{"compound": "Ba₃Ni₂RuIr₃As₆", "space_group": "No. 22", "method": "r2SCAN", "mean distance from Ni to its 4 nearest neighbours [Å]": 2.412}
{"compound": "Pd₆MnNiS₈", "space_group": "No. 10", "method": "r2SCAN", "mean distance from Ni to its 4 nearest neighbours [Å]": 2.206, "mean distance from Mn to its 4 nearest neighbours [Å]": 2.361}